Simulation summary

## CsCa3I6 (P-1)
r²SCAN+rVV10 results
magnetic moment per atom: 0.00 μB/atom

## BPH₃F₅ (P1)
r²SCAN+D4 results
magnetic moment per atom: 0.00 μB/atom

## Li₃ZnInGe₂ (R3m)
r²SCAN+rVV10 results
magnetic moment per atom: 0.00 μB/atom

## Cd(NH2)I (Pmm2)
optB86b-vdW results
magnetic moment per atom: 0.00 μB/atom

## BaMn₂O₄ (Pbcm)
r²SCAN+U+rVV10 results
magnetic moment per atom: 0.29 μB/atom

## Be₂NiN₂ (P3̄m1)
GGA-PBE results
magnetic moment per atom: 0.00 μB/atom

## Ca₄SiSBr₂ (Cccm)
r²SCAN+rVV10 results
magnetic moment per atom: 0.00 μB/atom

## Cs2KEuF6 (Fm-3m)
r²SCAN results
magnetic moment per atom: 0.60 μB/atom

## PbZnF₄ (I4₁/a)
r²SCAN results
magnetic moment per atom: 0.00 μB/atom

## Tc(SeO3)2 (Pa-3)
r²SCAN results
magnetic moment per atom: 0.00 μB/atom

## Rb2Cr3F9 (P1)
r²SCAN+U results
remark: the magnetic order is undecided
magnetic moment per atom: 0.79 μB/atom

## LaAl₂Si₂ (P3̄m1)
r²SCAN results
magnetic moment per atom: 0.00 μB/atom